* Nb2PtPd in P4/mmm: HSEsol+SOC calculated E_gap 0.0 eV
* Ba2ZrTiS6 in Fm-3m: r2SCAN calculated E_gap 0.3 eV
* Ga4Te5Se in P1: DD-RSH-CAM calculated E_gap 1.7 eV
* zinc aluminum telluride in P-42m: HSE06 calculated E_gap 2.3 eV